Relaxed structures from a DFT study of interstitial H in amorphous In-Sb oxide (In:Sb = 5:1)

They can include metastable forms and reference structures, such as a clean host or a free molecule. Learned potentials proposed many of the starting structures, and made any amorphous part.

A periodic cell (HIn50O100Sb10, charge +1), relaxed in r2SCAN:
161
Lattice="12.8477 0 0 0 12.8477 0 0 0 12.8477" pbc="T T T"
O 2.283 5.076 0.083
O 5.48 5.537 0.065
In 1.978 12.813 0.094
O 5.731 2.702 0.259
In 10.109 10.262 0.261
O 7.19 0.226 0.532
O 11.978 4.752 0.561
O 4.626 11.874 0.645
O 3.742 8.032 0.685
In 6.742 10.9 0.783
Sb 0.862 3.953 0.908
In 10.088 4.064 0.856
In 4.19 4.247 1.107
In 8.502 7.469 1.102
O 0.279 11.946 1.07
O 9.948 12.272 1.192
In 11.72 0.627 1.396
O 2.611 3.017 1.44
O 8.564 9.554 1.586
O 0.217 2.204 1.741
O 6.42 7.396 1.73
O 2.501 10.232 1.702
In 6.992 1.896 1.917
Sb 0.397 10.18 1.934
O 0.855 8.247 1.978
O 11.337 9.954 2.015
O 2.629 0.151 2.087
Sb 3.838 11.521 2.346
O 5.978 3.854 2.526
O 9.994 7.141 2.53
O 0.998 4.96 2.615
In 2.91 7.78 2.565
O 8.87 1.534 2.701
O 3.91 5.85 2.663
O 5.644 10.752 2.688
O 9.36 4.175 2.787
In 1.96 1.891 2.985
O 5.436 1.122 3.175
In 5.989 5.837 3.23
In 12.812 6.771 3.193
In 9.419 12.393 3.215
In 9.928 9.033 3.433
O 11.431 0.188 3.474
O 0.635 10.838 3.748
In 9.672 5.74 4.094
O 3.822 8.857 4.106
O 7.867 8.951 4.248
O 1.797 7.049 4.261
In 5.804 9.383 4.277
O 3.727 11.821 4.265
In 9.276 2.675 4.408
O 11.557 2.762 4.385
In 5.299 2.891 4.401
O 3.1 2.996 4.431
O 7.613 6.228 4.442
O 11.896 8.491 4.407
O 7.772 12.283 4.391
In 2.796 5.181 4.491
O 1.078 1.027 4.617
O 10.063 10.794 4.615
O 11.757 5.798 4.661
In 5.765 12.606 4.735
O 5.035 4.907 4.945
O 7.279 2.573 5.081
Sb 11.95 1.023 5.165
In 1.849 11.871 5.243
In 12.028 10.362 5.364
O 9.738 7.363 5.585
O 9.689 4.296 5.816
Sb 7.876 7.734 5.8
O 6.09 10.825 5.82
O 10.118 1.027 5.88
In 11.934 4.119 5.922
O 5.914 7.927 5.868
In 2.675 8.312 5.87
O 1.254 4.426 6.04
In 8.457 11.329 6.089
O 5.086 1.176 6.166
In 1.988 2.464 6.212
In 11.743 7.349 6.245
O 12.575 12.264 6.172
O 1.453 10.077 6.255
O 3.289 6.27 6.378
In 5.442 5.946 6.712
O 12.713 2.039 6.77
O 2.384 0.363 6.877
O 8.162 9.326 6.959
In 6.994 2.088 7.067
O 0.865 7.654 7.1
O 7.579 6.51 7.266
O 11.473 9.247 7.262
O 7.726 0.172 7.424
O 6.431 4.085 7.504
O 11.845 5.551 7.475
In 8.569 4.739 7.559
In 1.652 5.793 7.65
O 3.946 8.819 7.587
O 9.983 11.532 7.575
In 5.897 9.936 7.681
O 3.395 2.722 7.766
Sb 4.077 0.868 7.88
In 9.78 0.697 8.092
In 0.49 0.394 8.208
O 8.858 2.678 8.184
In 0.577 9.476 8.175
O 4.767 11.861 8.236
In 9.678 9.736 8.472
O 4.942 6.084 8.723
O 5.655 1.653 8.851
O 0.814 11.36 9.032
O 7.469 10.741 9.066
H 0.907 3.78 9.334
In 5.275 3.988 9.27
O 2.425 6.923 9.283
Sb 4.164 7.824 9.294
O 11.499 0.681 9.379
O 0.748 2.22 9.44
O 0.9 4.783 9.435
In 11.575 5.025 9.436
O 5.903 8.661 9.359
In 6.85 12.683 9.385
O 2.986 0.541 9.476
O 9.403 5.189 9.494
O 9.077 8.549 9.982
O 12.422 9.194 10.102
In 3.661 11.472 10.142
O 3.27 9.389 10.178
O 8.561 0.844 10.272
In 8.86 3.005 10.322
O 11.019 3.272 10.392
O 3.624 4.002 10.504
O 6.984 3.954 10.455
In 2.497 2.293 10.627
O 11.451 6.548 10.795
In 7.286 9.476 10.761
Sb 12.226 1.841 10.904
O 5.509 12.206 10.907
In 2.451 5.724 11.009
In 9.26 6.743 10.957
In 12.778 11.223 10.979
O 4.302 7.122 11.185
O 0.535 0.362 11.419
O 10.797 11.417 11.52
Sb 12.293 8.061 11.654
O 2.231 11.161 11.695
O 1.237 7.397 11.791
O 0.739 2.998 11.919
O 7.37 7.527 11.933
In 9.172 0.062 12.121
O 8.19 10.894 12.078
O 3.334 1.27 12.169
In 2.532 9.126 12.188
In 5.312 0.76 12.411
O 10.996 1.441 12.398
O 5.736 9.436 12.397
In 7.07 4.287 12.472
O 10.554 8.234 12.508
O 8.707 2.949 12.557
O 0.232 9.65 12.668
O 8.874 5.644 12.827
Sb 5.495 7.515 12.761

A periodic cell (HIn50O100Sb10, charge +1), relaxed in HSE06:
161
Lattice="12.8477 0 0 0 12.8477 0 0 0 12.8477" pbc="T T T"
O 2.276 5.037 0.043
O 5.475 5.528 0.067
In 1.976 12.804 0.076
O 5.745 2.695 0.28
In 10.118 10.249 0.281
O 7.181 0.219 0.546
O 11.97 4.692 0.466
O 3.737 8.027 0.679
O 4.642 11.884 0.657
In 6.73 10.908 0.781
Sb 0.848 3.945 0.883
In 10.078 4.125 0.866
In 4.184 4.262 1.13
In 8.465 7.473 1.117
O 0.293 11.947 1.08
O 9.947 12.28 1.207
In 11.729 0.621 1.381
O 2.6 3.053 1.464
O 8.573 9.544 1.581
O 0.221 2.203 1.729
O 6.401 7.372 1.721
O 2.508 10.257 1.711
In 6.967 1.875 1.931
Sb 0.413 10.182 1.928
O 0.884 8.27 2.021
O 11.361 9.943 2.008
O 2.652 0.172 2.059
Sb 3.836 11.533 2.341
O 5.955 3.853 2.545
O 0.939 4.992 2.544
O 9.953 7.152 2.535
In 2.931 7.779 2.574
O 8.82 1.547 2.747
O 3.915 5.85 2.686
O 5.62 10.738 2.685
O 9.406 4.182 2.804
In 1.959 1.891 2.974
O 5.44 1.123 3.208
In 5.988 5.826 3.247
In 12.846 6.782 3.221
In 9.412 12.424 3.224
In 9.92 9.038 3.418
O 11.414 0.23 3.467
O 0.629 10.844 3.737
In 9.682 5.753 4.099
O 3.82 8.846 4.121
O 7.856 8.957 4.25
O 3.714 11.829 4.248
O 1.826 7.023 4.269
In 5.793 9.393 4.29
In 9.272 2.695 4.426
O 11.561 2.772 4.417
In 5.303 2.889 4.417
O 3.095 3.006 4.429
O 7.624 6.239 4.412
O 11.886 8.489 4.413
O 7.762 12.259 4.396
In 2.837 5.184 4.54
O 1.08 1.029 4.603
O 10.058 10.796 4.589
O 11.761 5.816 4.669
In 5.76 12.599 4.749
O 5.043 4.902 4.971
O 7.275 2.59 5.114
Sb 11.958 1.03 5.159
In 1.842 11.865 5.24
In 12.016 10.367 5.327
O 9.727 7.368 5.586
O 9.689 4.306 5.825
Sb 7.867 7.729 5.778
O 5.916 7.891 5.827
O 6.068 10.819 5.831
O 10.138 1.035 5.884
In 11.942 4.139 5.922
In 2.682 8.31 5.883
O 1.259 4.424 6.063
In 8.451 11.317 6.081
O 12.567 12.256 6.133
O 5.088 1.154 6.175
In 1.985 2.454 6.2
O 1.462 10.069 6.245
In 11.728 7.354 6.251
O 3.292 6.274 6.402
In 5.453 5.949 6.729
O 12.733 2.015 6.761
O 2.382 0.344 6.872
O 8.14 9.319 6.944
In 6.983 2.09 7.086
O 0.852 7.659 7.109
O 7.586 6.493 7.229
O 11.451 9.252 7.247
O 7.73 0.183 7.434
O 6.436 4.086 7.53
O 11.822 5.551 7.479
In 8.574 4.734 7.572
O 3.97 8.803 7.593
O 9.942 11.521 7.577
O 3.384 2.688 7.733
In 1.645 5.808 7.655
In 5.884 9.961 7.704
Sb 4.069 0.856 7.874
In 9.782 0.699 8.067
In 0.539 9.501 8.141
In 0.488 0.404 8.204
O 8.854 2.675 8.202
O 4.751 11.857 8.242
In 9.643 9.719 8.446
O 4.967 6.096 8.732
O 5.643 1.64 8.835
O 0.761 11.368 9.01
O 7.443 10.747 9.079
H 0.908 3.793 9.324
In 5.297 4.004 9.288
O 2.457 6.91 9.285
Sb 4.182 7.825 9.301
O 11.49 0.693 9.358
O 0.75 2.201 9.446
O 0.889 4.787 9.421
In 11.567 5.029 9.444
O 5.909 8.665 9.362
In 6.862 12.698 9.392
O 2.994 0.535 9.473
O 9.401 5.198 9.505
O 9.071 8.555 9.979
O 12.461 9.201 10.101
O 3.313 9.39 10.194
In 3.685 11.481 10.156
O 8.551 0.843 10.305
In 8.874 2.995 10.337
O 11.033 3.26 10.373
O 6.987 3.923 10.472
O 3.609 3.992 10.451
In 2.498 2.282 10.622
O 11.457 6.578 10.765
In 7.285 9.473 10.769
Sb 12.227 1.827 10.893
O 5.512 12.242 10.904
In 2.468 5.721 10.999
In 9.274 6.759 10.962
In 12.774 11.216 10.968
O 4.319 7.117 11.186
O 0.522 0.34 11.41
O 10.808 11.391 11.547
Sb 12.312 8.071 11.636
O 2.251 11.156 11.688
O 1.239 7.395 11.782
O 0.744 2.95 11.918
O 7.354 7.526 11.933
In 9.192 0.021 12.112
O 8.188 10.882 12.092
O 3.332 1.264 12.163
In 2.533 9.119 12.174
In 5.309 0.765 12.422
O 11.002 1.4 12.369
O 5.748 9.426 12.415
In 7.065 4.284 12.473
O 10.597 8.247 12.493
O 8.731 3.007 12.554
O 0.267 9.638 12.671
O 8.868 5.683 12.831
Sb 5.493 7.511 12.76

A periodic cell (HIn50O100Sb10, charge -1), relaxed in r2SCAN:
161
Lattice="12.8477 0 0 0 12.8477 0 0 0 12.8477" pbc="T T T"
In 3.851 3.844 0.117
In 2.193 12.765 0.05
O 11.831 4.688 0.162
O 8.738 5.765 0.179
O 5.694 2.754 0.267
O 7.208 0.334 0.421
In 10.148 10.188 0.394
O 3.656 8.075 0.705
In 6.491 11.092 0.677
O 4.622 12.239 0.692
Sb 0.684 4.034 0.804
In 10.045 4.092 0.859
O 0.436 12.015 1.09
O 9.97 12.21 1.231
In 11.75 0.593 1.354
O 2.457 3.331 1.531
O 6.372 7.306 1.631
In 8.509 7.307 1.641
O 0.058 2.325 1.733
O 8.879 9.324 1.82
In 6.988 1.848 1.908
O 1.04 8.479 1.994
O 2.67 10.633 1.987
O 2.668 0.485 2.093
O 11.592 10.038 2.054
Sb 0.649 10.391 2.142
O 0.642 5.122 2.408
Sb 4.042 12.055 2.539
O 10.499 7.043 2.565
O 5.633 10.852 2.645
O 8.852 1.447 2.712
O 6.272 3.687 2.699
In 3.017 7.903 2.658
O 9.445 4.121 2.799
O 3.962 6.019 2.868
In 1.797 2.11 2.999
O 5.385 0.855 3.157
In 5.979 5.725 3.184
In 12.778 6.913 3.176
In 9.487 12.337 3.261
O 11.478 0.216 3.452
In 10.242 9.008 3.482
O 7.865 6.506 3.799
O 0.653 11.022 3.946
In 9.883 5.661 4.09
O 3.769 9.026 4.231
O 1.792 7.053 4.272
O 7.889 9.228 4.292
In 5.759 9.549 4.306
In 9.234 2.597 4.39
O 11.576 2.784 4.396
In 5.286 2.856 4.41
O 7.83 12.163 4.414
O 3.103 3.071 4.478
O 12.122 8.535 4.51
O 3.847 11.994 4.478
In 2.956 5.264 4.559
O 1.107 1.096 4.66
O 10.209 10.775 4.666
O 11.897 5.804 4.82
O 5.249 4.861 5.049
O 7.208 2.19 5.08
In 5.977 12.749 5.057
Sb 11.967 1.045 5.154
O 9.83 7.508 5.321
In 1.96 11.873 5.365
Sb 7.934 7.749 5.543
O 5.978 7.797 5.581
In 12.114 10.367 5.571
O 9.611 4.22 5.701
O 10.129 0.994 5.853
In 2.63 8.321 5.883
In 11.905 4.078 6.015
O 6.173 10.813 5.968
In 8.502 11.086 6.042
O 1.245 4.415 6.072
O 4.992 1.34 6.248
O 12.579 12.332 6.239
In 1.97 2.459 6.265
In 11.761 7.311 6.328
O 3.399 6.312 6.378
O 1.399 10.076 6.365
O 12.661 2.078 6.784
O 7.769 6.334 6.812
In 5.568 5.972 6.871
O 2.356 0.375 6.976
O 8.2 9.127 6.992
In 7.08 2.182 7.156
O 0.872 7.541 7.23
O 11.5 9.181 7.302
O 7.687 0.182 7.386
O 11.245 5.438 7.545
O 3.887 9.039 7.472
O 6.724 4.157 7.642
In 8.87 4.785 7.628
In 1.773 5.689 7.637
O 9.932 11.438 7.59
In 6.066 9.613 7.704
Sb 4.057 0.89 7.971
O 3.213 2.684 7.995
In 9.755 0.622 8.082
In 0.376 0.339 8.182
O 8.985 2.636 8.207
O 4.862 11.978 8.2
H 4.467 5.074 8.309
In 0.744 9.398 8.353
O 5.725 7.447 8.487
In 9.77 9.64 8.576
O 5.65 1.726 8.891
O 2.934 6.577 9.097
O 7.526 10.594 9.072
O 0.719 11.367 9.059
Sb 4.046 8.131 9.24
In 5.303 3.876 9.299
In 6.848 12.567 9.285
O 0.634 2.042 9.409
O 0.851 4.933 9.374
O 11.418 0.493 9.458
O 3.091 0.472 9.622
In 11.624 4.942 9.559
O 9.3 5.103 9.708
O 2.482 9.27 9.786
O 5.17 9.665 9.779
O 12.041 9.235 9.918
O 8.962 8.502 10.037
In 3.821 11.327 10.069
O 8.501 0.785 10.273
In 2.388 2.334 10.417
In 8.807 2.969 10.367
O 10.984 3.145 10.361
O 6.872 3.807 10.598
O 3.649 3.979 10.749
O 11.31 6.6 10.713
In 2.192 5.717 10.813
In 7.19 9.449 10.838
Sb 12.2 1.742 10.912
In 12.557 11.266 10.885
O 5.628 12.22 10.935
In 9.149 6.747 11.089
O 4.084 7.49 11.168
O 0.527 0.26 11.515
Sb 12.17 8.138 11.502
O 10.63 11.324 11.543
O 1.084 7.385 11.552
O 7.032 7.363 11.6
O 2.678 11.079 11.781
O 0.698 2.92 11.874
In 2.416 9.019 12.075
In 9.123 12.803 12.121
In 5.337 0.925 12.201
O 3.313 1.58 12.18
O 8.135 10.781 12.268
O 10.938 1.343 12.383
O 0.265 9.707 12.351
O 10.56 8.228 12.535
O 5.743 9.43 12.511
O 8.636 3.053 12.592
In 7.004 4.423 12.551
O 2.071 5.117 12.735
Sb 5.391 7.506 12.736
O 5.239 5.507 12.841

A periodic cell (HIn50O100Sb10, charge -1), relaxed in HSE06:
161
Lattice="12.8477 0 0 0 12.8477 0 0 0 12.8477" pbc="T T T"
In 3.848 3.867 0.105
In 2.188 12.715 0.052
O 11.825 4.627 0.155
O 8.728 5.802 0.162
O 5.682 2.771 0.271
In 10.165 10.192 0.41
O 7.205 0.342 0.468
O 3.67 8.074 0.697
In 6.502 11.086 0.716
O 4.65 12.215 0.722
Sb 0.677 4.009 0.797
In 10.025 4.15 0.865
O 0.45 12.003 1.106
In 11.771 0.588 1.346
O 9.983 12.218 1.254
O 2.46 3.338 1.513
O 6.381 7.265 1.599
In 8.505 7.31 1.647
O 0.089 2.308 1.736
O 8.909 9.308 1.832
In 6.966 1.845 1.948
O 1.062 8.494 2.024
O 11.629 10.031 2.043
O 2.672 10.656 2.003
O 2.697 0.48 2.084
Sb 0.673 10.392 2.164
O 0.623 5.131 2.363
O 10.496 7.035 2.566
In 3.032 7.881 2.648
Sb 4.052 12.049 2.554
O 6.251 3.671 2.734
O 5.634 10.845 2.675
O 8.824 1.461 2.753
O 9.45 4.139 2.804
O 3.986 6.019 2.887
In 1.838 2.102 2.982
O 5.386 0.835 3.183
In 5.99 5.712 3.2
In 12.801 6.898 3.187
In 9.497 12.371 3.278
O 11.478 0.25 3.452
In 10.286 8.998 3.46
O 7.862 6.517 3.793
O 0.654 11.032 3.952
In 9.886 5.672 4.094
O 3.763 9.001 4.226
O 1.811 7.03 4.264
O 7.867 9.245 4.326
In 5.734 9.542 4.335
In 9.234 2.62 4.404
O 11.574 2.8 4.416
O 7.848 12.178 4.441
In 5.292 2.857 4.453
O 3.111 3.083 4.475
O 12.133 8.531 4.509
O 3.836 11.977 4.479
O 1.111 1.118 4.646
In 2.993 5.269 4.581
O 10.223 10.762 4.632
O 11.893 5.816 4.82
Sb 11.984 1.065 5.146
O 7.215 2.221 5.111
O 5.247 4.863 5.068
In 5.986 12.735 5.069
O 9.817 7.52 5.311
In 1.958 11.875 5.371
Sb 7.923 7.741 5.535
O 5.979 7.765 5.548
In 12.116 10.37 5.566
O 9.613 4.238 5.702
O 10.156 1.013 5.848
In 2.623 8.319 5.877
In 11.919 4.096 6.014
O 6.164 10.806 5.978
In 8.503 10.999 5.982
O 1.249 4.421 6.088
O 4.995 1.319 6.236
O 12.573 12.344 6.218
In 1.967 2.464 6.251
In 11.753 7.317 6.323
O 3.397 6.319 6.391
O 1.391 10.077 6.355
O 12.678 2.079 6.772
O 7.769 6.332 6.8
In 5.571 5.981 6.884
O 2.356 0.367 6.967
O 8.172 9.102 6.999
In 7.075 2.194 7.176
O 0.865 7.551 7.216
O 11.482 9.182 7.282
O 7.685 0.221 7.427
O 11.254 5.444 7.535
O 3.872 9.038 7.468
O 6.724 4.165 7.648
In 8.854 4.779 7.624
In 1.765 5.71 7.635
O 9.868 11.418 7.558
In 6.045 9.641 7.732
O 3.214 2.67 7.942
In 9.756 0.619 8.02
Sb 4.052 0.897 7.957
In 0.371 0.345 8.171
O 8.987 2.637 8.214
O 4.872 12.004 8.209
H 4.476 5.084 8.342
In 0.741 9.403 8.341
O 5.696 7.474 8.475
In 9.748 9.628 8.545
O 5.624 1.747 8.872
O 0.654 11.366 9.035
O 2.94 6.56 9.114
O 7.49 10.599 9.095
Sb 4.021 8.141 9.232
In 5.301 3.87 9.309
O 0.813 4.957 9.348
In 6.866 12.591 9.301
O 11.398 0.52 9.419
O 0.644 2.015 9.425
O 3.09 0.471 9.6
In 11.596 4.952 9.551
O 9.301 5.114 9.691
O 2.444 9.236 9.764
O 5.135 9.676 9.777
O 12.042 9.213 9.896
O 8.969 8.527 10.042
In 3.871 11.369 10.094
O 8.481 0.798 10.331
In 8.82 2.96 10.368
O 10.995 3.144 10.358
In 2.38 2.279 10.465
O 6.883 3.802 10.583
O 3.623 3.935 10.747
O 11.3 6.597 10.727
In 2.14 5.684 10.791
Sb 12.192 1.727 10.902
In 7.198 9.465 10.856
In 12.535 11.252 10.868
O 5.641 12.273 10.938
In 9.144 6.759 11.066
O 4.09 7.542 11.163
O 0.509 0.234 11.505
Sb 12.177 8.141 11.48
O 1.07 7.364 11.558
O 7.021 7.378 11.569
O 10.632 11.325 11.567
O 2.726 11.053 11.779
O 0.688 2.878 11.882
In 2.423 8.994 12.035
In 9.124 12.796 12.143
O 3.31 1.513 12.194
In 5.339 0.92 12.258
O 0.29 9.699 12.299
O 8.134 10.793 12.302
O 10.951 1.315 12.373
In 6.999 4.425 12.521
O 10.595 8.256 12.525
O 5.782 9.425 12.535
O 8.65 3.107 12.579
O 2.046 5.082 12.702
Sb 5.397 7.51 12.719
O 5.239 5.515 12.787

A periodic cell (In50O100Sb10), relaxed in r2SCAN:
160
Lattice="12.8477 0 0 0 12.8477 0 0 0 12.8477" pbc="T T T"
O 5.231 5.528 0.003
O 11.809 4.705 0.147
In 2.223 12.669 0.077
O 5.673 2.768 0.215
In 3.855 3.884 0.212
O 8.719 5.788 0.168
O 7.201 0.353 0.397
In 10.139 10.218 0.381
O 3.655 8.099 0.676
In 6.495 11.099 0.668
O 4.618 12.231 0.701
Sb 0.657 4.033 0.79
In 10.021 4.1 0.833
O 0.437 12.017 1.072
O 9.953 12.235 1.22
In 11.74 0.593 1.327
O 2.421 3.316 1.538
O 6.372 7.344 1.615
In 8.516 7.329 1.628
O 0.03 2.324 1.713
O 8.872 9.349 1.822
In 6.983 1.856 1.881
O 1.054 8.493 1.984
O 11.606 10.055 2.036
O 2.679 10.664 1.964
O 2.689 0.48 2.123
Sb 0.665 10.402 2.143
O 0.628 5.123 2.394
O 6.244 3.688 2.635
O 10.511 7.063 2.553
In 3.036 7.921 2.633
O 5.659 10.848 2.636
Sb 4.084 12.079 2.579
O 8.815 1.454 2.747
O 9.439 4.114 2.78
O 3.937 6.009 2.776
In 1.758 2.088 2.993
In 5.972 5.736 3.109
In 12.794 6.928 3.144
O 5.418 0.852 3.195
In 9.482 12.353 3.257
O 11.475 0.219 3.445
In 10.264 9.021 3.452
O 7.877 6.512 3.768
O 0.678 11.034 3.944
In 9.925 5.654 4.047
O 1.805 7.065 4.247
O 3.811 9.008 4.218
In 5.793 9.573 4.306
In 9.211 2.609 4.412
O 11.617 2.784 4.359
In 5.261 2.87 4.362
O 7.95 9.218 4.357
O 7.844 12.156 4.439
O 3.085 3.072 4.459
In 2.947 5.262 4.493
O 12.124 8.537 4.496
O 3.89 11.973 4.516
O 10.239 10.774 4.638
O 1.119 1.073 4.665
O 11.941 5.814 4.799
O 5.22 4.897 4.937
Sb 11.975 1.055 5.142
O 7.172 2.3 5.137
In 6.052 12.802 5.181
O 9.848 7.419 5.374
In 1.985 11.895 5.371
Sb 7.955 7.669 5.55
In 12.141 10.378 5.543
O 6.008 7.808 5.565
O 9.691 4.23 5.671
In 2.62 8.327 5.849
O 10.133 1.055 5.858
In 11.963 4.08 5.971
O 6.209 10.795 5.997
In 8.509 10.922 5.964
O 1.273 4.428 6.082
O 12.553 12.339 6.239
O 4.945 1.376 6.278
In 1.991 2.473 6.267
O 3.399 6.297 6.339
In 11.81 7.314 6.306
O 1.411 10.086 6.354
O 7.719 6.14 6.722
O 12.679 2.094 6.763
In 5.496 6.036 6.764
O 2.338 0.416 6.998
O 8.208 9.004 7.036
In 6.909 2.368 7.206
O 0.913 7.52 7.23
O 11.52 9.192 7.281
O 7.59 0.346 7.357
O 3.874 8.962 7.459
In 9.107 4.897 7.599
O 11.29 5.427 7.561
O 9.805 11.441 7.566
O 5.976 4.207 7.664
In 1.825 5.678 7.654
In 6.061 9.563 7.707
In 9.654 0.669 8.002
Sb 4.025 0.918 8.007
O 3.217 2.742 8.048
O 8.801 2.817 8.147
In 0.337 0.342 8.172
O 4.83 11.996 8.19
In 0.724 9.391 8.335
O 5.752 7.412 8.454
In 9.8 9.646 8.577
O 5.605 1.713 8.976
O 3.345 6.16 9.048
O 7.447 10.601 9.049
O 0.724 11.361 9.048
Sb 4.04 8.015 9.203
In 6.836 12.598 9.239
O 11.349 0.529 9.374
O 0.6 2.058 9.396
In 5.095 3.821 9.432
O 0.871 5.048 9.405
In 11.666 4.955 9.612
O 3.072 0.473 9.651
O 9.303 5.154 9.697
O 2.346 8.915 9.733
O 5.078 9.607 9.763
O 12.01 9.238 9.911
O 8.949 8.546 10.044
In 3.895 11.357 10.078
O 8.496 0.836 10.213
In 8.75 3.033 10.327
O 10.938 3.151 10.304
In 2.301 2.261 10.529
O 6.832 3.92 10.541
O 11.274 6.624 10.707
O 3.588 3.92 10.817
In 2.246 5.758 10.829
In 7.17 9.478 10.823
Sb 12.138 1.732 10.873
In 12.573 11.26 10.882
O 5.668 12.212 10.939
In 9.123 6.78 11.081
O 4.039 7.435 11.158
O 0.508 0.277 11.491
Sb 12.149 8.142 11.502
O 10.637 11.354 11.529
O 1.032 7.323 11.64
O 7 7.376 11.567
O 2.652 11.017 11.686
O 0.629 2.931 11.855
In 2.387 8.967 12.032
In 9.109 12.826 12.076
In 5.316 0.921 12.196
O 3.281 1.509 12.229
O 0.267 9.704 12.326
O 8.135 10.801 12.253
O 10.898 1.356 12.358
O 8.608 3.079 12.55
In 6.986 4.449 12.519
O 10.543 8.251 12.539
O 5.73 9.449 12.478
O 2.072 5.092 12.732
Sb 5.384 7.525 12.723

A periodic cell (HIn50O100Sb10, charge +1), relaxed in r2SCAN:
161
Lattice="12.8477 0 0 0 12.8477 0 0 0 12.8477" pbc="T T T"
In 2.006 0.044 0.034
O 2.253 5.058 0.076
O 5.502 5.554 0.083
O 5.714 2.736 0.25
In 10.113 10.271 0.266
O 7.154 0.266 0.488
O 12.007 4.748 0.556
O 4.606 11.941 0.607
O 3.755 8.041 0.717
In 6.703 10.959 0.743
In 10.1 4.072 0.864
Sb 0.881 4.016 1.024
In 4.201 4.266 1.091
In 8.526 7.478 1.105
O 0.328 11.967 1.078
O 9.938 12.292 1.174
In 11.735 0.614 1.318
O 2.619 3.07 1.514
O 8.588 9.554 1.596
O 0.256 2.204 1.661
O 6.433 7.413 1.746
O 2.511 10.247 1.705
In 6.969 1.894 1.902
Sb 0.409 10.202 1.937
O 2.652 0.201 2.03
O 0.869 8.267 2.018
O 11.352 9.98 2.02
Sb 3.835 11.556 2.312
O 5.981 3.864 2.528
O 10.02 7.148 2.545
In 2.921 7.787 2.603
O 5.617 10.742 2.636
O 8.843 1.552 2.695
O 0.979 5 2.699
O 3.897 5.847 2.681
O 9.386 4.186 2.791
In 1.974 1.876 3.008
O 5.414 1.13 3.165
In 5.978 5.849 3.239
In 9.428 12.421 3.199
In 12.806 6.84 3.267
O 11.444 0.21 3.412
In 9.924 9.056 3.412
O 0.626 10.827 3.764
In 9.696 5.746 4.106
O 3.81 8.87 4.146
In 5.8 9.385 4.249
O 3.721 11.851 4.23
O 1.812 7.054 4.306
O 7.875 8.964 4.264
O 7.745 12.245 4.322
In 9.261 2.688 4.4
O 11.569 2.776 4.358
In 5.288 2.904 4.389
O 7.631 6.221 4.418
O 11.867 8.487 4.446
O 3.089 2.981 4.481
O 1.077 0.997 4.606
In 2.784 5.177 4.557
O 10.07 10.809 4.591
O 11.767 5.798 4.7
In 5.76 12.622 4.728
O 5.025 4.913 4.956
Sb 11.949 1.024 5.112
O 7.257 2.561 5.083
In 1.856 11.82 5.23
In 12.009 10.344 5.403
O 9.727 7.334 5.634
O 10.101 1.018 5.8
O 9.694 4.285 5.821
Sb 7.861 7.71 5.789
O 5.901 7.888 5.812
O 6.08 10.825 5.796
In 11.943 4.097 5.937
In 2.678 8.277 5.928
In 8.424 11.282 6.019
O 1.257 4.397 6.095
O 12.555 12.257 6.148
O 5.054 1.18 6.167
In 1.964 2.431 6.257
In 11.729 7.323 6.298
O 1.438 10.049 6.28
O 3.258 6.225 6.462
O 12.68 2.007 6.738
In 5.418 5.945 6.731
O 2.391 0.311 6.851
O 8.11 9.305 6.962
In 6.96 2.097 7.075
O 0.855 7.61 7.133
O 7.56 6.49 7.26
O 11.457 9.229 7.294
O 7.693 0.16 7.378
O 6.411 4.087 7.525
O 11.88 5.511 7.507
O 9.956 11.509 7.482
In 8.588 4.741 7.568
O 3.993 8.822 7.594
In 5.93 9.931 7.672
In 1.596 5.73 7.78
Sb 4.083 0.797 7.873
O 3.303 2.633 7.894
In 9.734 0.68 7.987
In 0.437 0.276 8.13
O 8.831 2.663 8.162
In 0.569 9.411 8.212
O 4.828 11.821 8.239
In 9.638 9.756 8.467
O 5.642 1.629 8.848
O 4.991 6.12 8.756
O 0.779 11.301 9.043
O 7.531 10.744 9.084
O 11.404 0.546 9.301
In 5.32 4.051 9.321
O 2.45 7.003 9.283
Sb 4.194 7.846 9.318
O 0.681 2.014 9.384
O 5.922 8.7 9.38
In 6.861 12.677 9.372
O 3 0.435 9.453
In 11.683 4.991 9.484
O 9.459 5.17 9.488
O 0.932 4.853 9.66
O 9.093 8.537 9.983
O 12.432 9.147 10.14
O 3.295 9.395 10.219
In 3.711 11.438 10.175
O 8.534 0.857 10.273
In 2.517 2.346 10.3
In 8.87 3.001 10.309
O 11.019 3.197 10.31
O 3.66 4.038 10.522
O 7.028 3.996 10.475
Sb 12.135 1.691 10.766
In 7.316 9.471 10.778
O 11.445 6.508 10.867
In 9.272 6.723 10.942
O 5.534 12.218 10.92
In 2.425 5.761 10.989
In 12.794 11.172 11.008
H 0.598 3.835 11.209
O 4.321 7.134 11.208
O 0.451 0.335 11.484
O 10.803 11.407 11.52
Sb 12.295 8.032 11.698
O 2.236 11.178 11.71
O 0.659 3.053 11.804
O 1.254 7.41 11.855
O 7.382 7.534 11.949
O 3.271 1.402 12.022
In 9.138 0.067 12.113
O 8.19 10.902 12.091
In 2.539 9.142 12.228
In 5.25 0.838 12.348
O 10.962 1.431 12.337
O 5.736 9.453 12.395
In 7.096 4.309 12.496
O 10.556 8.24 12.54
O 8.722 2.962 12.562
O 0.237 9.649 12.696
O 8.895 5.652 12.837
Sb 5.506 7.534 12.78
